Computed values

Q: What does DFT (PBEsol) give for MgAl2Se3S in Cm, monoclinic?
A: The formation energy per atom is -0.99 eV/atom.

Task: estimate the SCAN+rVV10 result for Ti2Te3Se3 in Pm (remark: doubtful: it includes the strain energy of another functional's geometry).
Answer: formation energy per atom -0.74 eV/atom

Q: What does PET-MAD-S 1.6 (machine-learned potential) give for YSc3GeBiTe2 in Pm, monoclinic?
A: The formation energy per atom is -1.22 eV/atom.

Q: What does r2SCAN meta-GGA give for Zr4CuAu3In4 in P-43m, cubic?
A: The formation energy per atom is -0.54 eV/atom.

Task: estimate the DFT (PBEsol) result for LaLuCu2O6 in R32, rhombohedral.
Answer: formation energy per atom -2.05 eV/atom

Q: What does PET-OMAD-S (machine-learned potential) give for Li6AsPS2Se6 in Cm, monoclinic?
A: The formation energy per atom is -0.76 eV/atom.

Task: estimate the MS-PBEl result for Mg3CuAl3Ge2 in P-62m, hexagonal.
Answer: formation energy per atom -0.19 eV/atom

Task: estimate the DFT (PBEsol) result for BaGa4O7 in C2/c, monoclinic.
Answer: formation energy per atom -2.13 eV/atom

Q: What does r2SCAN+D3(BJ) give for Al2S2Se in C2/m?
A: The formation energy per atom is -1.16 eV/atom.

Q: What does r2SCAN meta-GGA give for La3YSb3Bi in Immm, orthorhombic?
A: The formation energy per atom is -1.43 eV/atom.

Q: What does r2SCAN meta-GGA give for Zr4TaNb4V3N4 in I4mm?
A: The formation energy per atom is -0.96 eV/atom.

Task: estimate the DFT (PBEsol) result for Y3IrCu2Al3 in P-62m, hexagonal.
Answer: formation energy per atom -0.60 eV/atom

Q: What does r2SCAN meta-GGA give for HfAg8 in I4/mmm, tetragonal?
A: The formation energy per atom is 0.07 eV/atom.

Task: estimate the MACE-MPA-0+D3(BJ) (machine-learned potential) result for Bi2S2Se in Immm, orthorhombic.
Answer: formation energy per atom -0.39 eV/atom

Q: What does r2SCAN+D3(BJ) give for Zr3VSe8 in R-3m, rhombohedral (remark: doubtful: it includes the strain energy of another functional's geometry)?
A: The formation energy per atom is -1.33 eV/atom.

Q: What does AM05 give for Nb3VN5 in Cm, monoclinic (remark: doubtful: it includes the strain energy of another functional's geometry)?
A: The formation energy per atom is -1.33 eV/atom.

Q: What does DFT (PBEsol) give for Ga5PAs3Sb in Imm2, orthorhombic?
A: The formation energy per atom is -0.26 eV/atom.

Q: What does TM give for BaCaZn4O6 in C2/m (remark: doubtful: it includes the strain energy of another functional's geometry)?
A: The formation energy per atom is -1.87 eV/atom.

Task: estimate the DFT-LDA result for PdCu4 in I4/m (remark: doubtful: it includes the strain energy of another functional's geometry).
Answer: formation energy per atom -0.05 eV/atom

Q: What does r2SCAN meta-GGA give for mu-Ta7Fe6 (remark: doubtful)?
A: The formation energy per atom is -0.07 eV/atom.

Task: estimate the HSE06 hybrid DFT result for IrAl3 in P42/mnm, tetragonal (remark: doubtful: it includes the strain energy of another functional's geometry).
Answer: formation energy per atom -0.71 eV/atom

Q: What does r2SCAN meta-GGA give for ZrCuGe in I4/mmm, tetragonal?
A: The formation energy per atom is -0.65 eV/atom.

Task: estimate the r2SCAN+rVV10 result for Pb12S10TeSe in C2/m, monoclinic (remark: doubtful: it includes the strain energy of another functional's geometry).
Answer: formation energy per atom -0.68 eV/atom

Task: estimate the DFT (PBEsol) result for Y8Ge5Sn in I-4, tetragonal.
Answer: formation energy per atom -0.91 eV/atom